ordered PtSi₀.₂₅Ge₀.₇₅ in #6, (100) in-plane biaxial strain of -2%; PBEsol; V/N: 15.6 Å^3/atom
Pd3Si4 in C2/m, +1% biaxial strain in the (001) plane; PBEsol; V/N: 15.6 Å^3/atom